Formula & System & Theory & Remark & Result \\
\hline
Ru(10$\bar{1}$0) with a terrace O coverage of 9.8 nm⁻² & etch step *RuO + *O → RuO2(g) (the Ru is an adatom, and takes O from the terrace), 0.92 nm² cell & r²SCAN+rVV10 & not checked against measurements; a structure isn't fully relaxed; another form of the site takes a further ligand with no barrier; its electronic state is in doubt; r2SCAN+rVV10's magnetism here may be an artefact; the open-shell product is less sure & reaction energy including product desorption 3.10 eV \\
the reaction cyclo[C(CH2CH3)CH2CH2CHCH]* → EtCpH* + H* on Ir(100) & EtCpH: 1-ethylcyclopentadiene & optB88-vdW//rev-vdW-DF2 & not checked against measurements & Δ$_r$E for separately adsorbed species -0.81 eV \\
reaction ZrCpCl3(g) + Si2Cl6(g) + 7 H2(g) → ZrSi2(s) + 5/2 C2H4(g) + 9 HCl(g) & - & RPBE//rev-vdW-DF2 & this method missed its lab check, putting depositions too far uphill & reaction energy from total electronic energies 6.96 eV; Gibbs free energy change at 200 °C for gaseous reactants and products each at 1 bar 5.12 eV; Gibbs free energy change at 300 °C for gaseous reactants and products each at 1 bar 4.68 eV; Gibbs free energy change at 400 °C for gaseous reactants and products each at 1 bar 4.25 eV \\
the reaction MoOCl4* → MoCl4* + O* on Si-terminated Mo3Si(110) precovered with 5.9 CH3 per nm² & 1.35 nm² cell & harmonic transition-state theory on rev-vdW-DF2 & this method missed its lab check on clean surfaces' barriers; the layer rearranges into a higher form than its reference, and a lower one may exist; may be too fast, as any rise to the separated fragments isn't counted & log10 of the forward rate coefficient in s⁻¹ at 200 °C 5.5; log10 of the forward rate coefficient in s⁻¹ at 300 °C 6.7; log10 of the forward rate coefficient in s⁻¹ at 400 °C 7.5; log10 of the reactive sticking probability at 300 °C, assuming no blocking by the layer 0.0 \\
Pt3 cluster on Rh(111) & lowest flat-lying form & DFT-PBEsol & - & minimum Pt–Pt distance within the cluster 2.54 Å; shortest bond length to surface Rh 2.51 Å; Bader net charge on the supported cluster (positive = electron-deficient) -0.52 e; cluster net spin magnetic moment from Hirshfeld analysis 0.0 μB; binding energy of the cluster to the surface, relative to the free cluster in the same frozen geometry (positive if bound) 10.17 eV \\
atomic I adsorbed on δ-Ni$_2$Si(100) (indexed with b < a < c, Ni termination) pre-dosed to 5.7 CO per nm² & 1.05 nm² cell & rev-vdW-DF2 & this method missed its lab check on clean surfaces; the layer rearranges into a higher form than its reference, and a lower one may exist & ΔE$_{ads}$ (negative for stable adsorption) -2.53 eV; adsorption energy difference from the bare surface (positive if weaker) 0.58 eV \\
H at an interstitial site in amorphous In-W oxide (In:W = 5:1 at. ratio) & charge -1, with H bonded to W at 1.86 Å, In at 2.30 Å, and 2.37 Å from the nearest O & DFT-r2SCAN & a learned potential made the glass; this method's wavenumbers just missed their lab check & highest harmonic wavenumber of H 1549 cm⁻¹; Q$_B$(H) -0.52 e \\
Si$_3$N$_4$/Al$_{0.25}$Ga$_{0.75}$N (polar faces) & N atom (bonded to 1 N at 1.52 Å, 2 Si at 1.90 to 1.92 Å and 1 Ga at 2.13 Å; 0.0 Å from the defect's centre; 1.4 Å into the amorphous Si3N4 from the interface at the metal face (0001) of Al0.25Ga0.75N) at an N dangling bond (backed by two Si and one Ga) (charge +1; 1.4 Å into the amorphous Si3N4 from the interface at the metal face (0001) of Al0.25Ga0.75N) in a stack & HSE06 ΔSCF & atoms' shifts narrowly missed their lab check; one small model of the interface & N 1s BE shift vs. the same atom without the defect 1.95 eV \\
Cl-covered Ge(110) & neutral N atom on Ge's site, 1.36 nm² cell & r²SCAN+rVV10 & includes a rearrangement of the surface; includes the strain of a crowded layer; the dopant has lost some of that site's bonds & ⟨d(N–host)⟩ for the bonds of N in the top atomic layer 1.90 Å \\
zircon-type HfSiO$_4$ & Ge incorporated on the Hf sublattice, net spin 1 μB at charge +1 and 0 μB at charge 0 & DD-r²SCAN & such values missed their lab check & vertical optical emission energy, conduction band to defect, charge +1 before capture 5.82 eV; E$_{opt}$ (vertical), electron photoionization to the conduction band from charge 0 8.41 eV; E$_{em}$ for hole capture at q = 0 (vertical, if radiative) 0.17 eV; vertical valence-band-to-defect transition energy, initial charge +1 2.77 eV \\
α-quartz SiO$_2$(0001), fully dehydroxylated, Si–O–Si bridged & etch step (*O)3SiF + HF(g) + NH3(g) → (*O)2SiF2 + *OH + NH3(g) (HF breaking the Si-O back bond, with NH3 as the proton's relay; once the site has reacted with 1 HF), 1.44 nm² cell & rev-vdW-DF2//r²SCAN+rVV10 & not checked against measurements & E$_{coads}$ (both molecules before reaction, negative when bound) -0.98 eV; reaction energy from separated reactants to separated products -0.26 eV; reaction energy E$_{rxn}$ (separated reactants to separated products, best of the sites sampled) -0.34 eV; E(adsorbed products) − E(separated reactants) -0.81 eV; E$_{des}$ of the gaseous product 0.55 eV \\
the aqueous cleavage of the Si-N bond of Si(OH)F2-NHSiH3 (a cluster model of silicon nitride) by HF2⁻ with NH4⁺ & 3 further explicit waters, etchant at 1 mol/L, its parts already together, an alternative to the lowest path found, associative path & PBE0-D3(BJ)/SMD//B3LYP-D4 & this method missed its lab check; ωB97M-V's Si-N barriers are far below those from measured etch rates & ΔG‡(25 °C, largest rise from reactants or any earlier minimum) 33.7 kJ/mol \\